h-BN [P63/mmc], C on B's site next to a vacancy of N, at the measured lattice, charge +1, spin 1/2, about C2v symmetry, nucleus: N with 1 C at 1.32 Å and 2 B at 1.48 to 1.50 Å, 1.32 Å from the atom with the most spin, mean of 2 alike by r2SCAN on HSE06 geometries => C_Q(¹⁴N) 1.43 MHz, Voronoi spin population of the atom 0.016 electrons